{"formula": "rhombohedral Fe3 Lu2 Mo1", "sg": "R-3m", "case": "element: Mo", "xc": "r²SCAN, with a core hole", "mean Mo 3d5/2 BE (with core hole) [eV]": 226.86, "span of 3d5/2 XPS binding energies over all molybdenum sites [eV]": 0.00}